First-principles data

Crystal  Case  Functional  Remark  Initial-state Ga 1s core-level shift (CLS) from the mean Ga binding energy in the defect-free film [eV]  Initial-state gallium 1s core-electron binding energy minus that of the same atom without the defect [eV]
amorphous In-Ga-Zn-O (In:Ga:Zn = 2:1:1)  Ga atom (bonded to 4 O; 2.83 Å from the defect) at interstitial H (charge -1; as H on metal; nearest metals Ga at 1.7 Å, Ga at 1.7 Å, Ga at 2.8 Å, Ga at 3.1 Å and Zn at 3.3 Å)  r2SCAN  not checked against measurements; a learned potential made the glass; usually not the lowest form at this charge; without the cell's charged background, about 0.2 eV higher per unit of positive charge; with the core hole its sign may differ  0.24  0.13
amorphous InGaZnO$_4$  Ga atom (bonded to 5 O; 3.49 Å from the defect) at interstitial H (charge -1; as H on metal; nearest metals Zn at 1.7 Å, Zn at 1.8 Å, Ga at 3.0 Å, Ga at 3.0 Å and Zn at 3.2 Å)  r2SCAN  not checked against measurements; a learned potential made the glass; usually not the lowest form at this charge; without the cell's charged background, about 0.2 eV higher per unit of positive charge; with the core hole its sign may differ  0.11  -0.02
amorphous Ga2O3  Ga atom (bonded to 4 O; 2.95 Å from the defect) at an O vacancy holding one H (charge -1; as H on metal; the missing O was bonded to 3 Ga; nearest metals Ga at 1.7 Å, Ga at 1.8 Å, Ga at 2.5 Å, Ga at 3.0 Å and Ga at 3.7 Å)  r2SCAN  not checked against measurements; a learned potential made the glass; metals trap two of the electrons, and in HSE06 such forms are almost never as stable as charge +1; without the cell's charged background, about 0.2 eV higher per unit of positive charge; with the core hole its sign may differ  0.01  0.11
amorphous In-Ga-Zn-O (In:Ga:Zn = 4:2:3)  Ga atom (bonded to 4 O; 2.71 Å from the defect) at an O vacancy holding one H (charge -1; as H on metal; the missing O was bonded to 1 In, 1 Ga and 2 Zn; nearest metals Zn at 1.6 Å, In at 2.0 Å, In at 2.2 Å, Zn at 2.3 Å and Ga at 3.0 Å)  r2SCAN  not checked against measurements; a learned potential made the glass; it may ionize in a larger cell; metals trap two of the electrons, and in HSE06 such forms are almost never as stable as charge +1; without the cell's charged background, about 0.2 eV higher per unit of positive charge; with the core hole its sign may differ  0.12  -0.14
amorphous In-Ga-Zn-O (In:Ga:Zn = 1:2:1)  Ga atom (bonded to 4 O; 3.62 Å from the defect) at an O vacancy (charge 0; the missing O was bonded to 1 In, 1 Ga and 1 Zn; nearest metals Ga at 1.6 Å, Zn at 1.8 Å, In at 2.0 Å, Zn at 3.4 Å and Ga at 3.5 Å)  r2SCAN  not checked against measurements; a learned potential made the glass; with the core hole its sign may differ  0.10  0.05
amorphous In-Ga-Zn-O (In:Ga:Zn = 1:3:2)  Ga atom (neighbours O at 1.82, 1.86 and 1.93 Å; H at 1.55 Å; nearest metal Ga at 3.20 Å; 1.55 Å from the defect) at an O vacancy holding one H (charge -1; as H on metal; the missing O was bonded to 2 Ga and 1 Zn; nearest metals Zn at 1.2 Å, Ga at 1.8 Å, Ga at 2.2 Å, Zn at 3.1 Å and Zn at 3.6 Å)  r2SCAN  not checked against measurements; a learned potential made the glass; metals trap two of the electrons, and in HSE06 such forms are almost never as stable as charge +1; includes a lasting rearrangement of the glass; without the cell's charged background, about 0.2 eV higher per unit of positive charge; with the core hole its sign may differ  -0.26  0.04